| Compound | Symmetry | System | Functional | Remark | Result |
|---|---|---|---|---|---|
| C4PbSi4Sn | P3m1 | under biaxial strain of +1.6% in the (0001) plane | LDA | - | density of states within about 0.2 eV of the Fermi level 0.180 states/eV per atom; energy relative to the unstrained cell 8.377 meV/atom; mean in-plane stress, positive in tension 5.659 GPa |
| ordered Ga0.5Al0.5P | Cm | - | vdW-DF-cx | - | volume 20.9 Å³/atom |
| Nb2S5 | Pbam | - | PBE | without LO-TO splitting | highest zone-center phonon frequency 479 cm-1 |
| PbSn9 | C2 | - | PBEsol | - | density 7.749 g/cm³; mean distance to the nearest neighbour 3.018 Å; β of the conventional cell 93.83 °; shortest distance from Sn to its first shell of neighbours 2.988 Å; longest distance from Sn to its first shell of neighbours 3.234 Å |
| MoSTe | - | 2D slab | PBE | doubtful | electron affinity 3.37 eV |
| AsNbSe4 | - | sheet | r2SCAN | doubtful | work function 5.35 eV |
| Ni2Si4TiZr | Pm | under biaxial strain of +1.5% in the (010) plane | LDA | - | lattice constant a 5.128 Å; lattice constant b 3.735 Å; lattice constant c 5.606 Å; density 5.705 g/cm³; mean distance to the nearest neighbour 2.404 Å; shortest distance from Ni to its first shell of neighbours 2.317 Å |
| AlCoCsF6 | Imma | - | r2SCAN | - | net magnetic moment 0.33 μB/atom |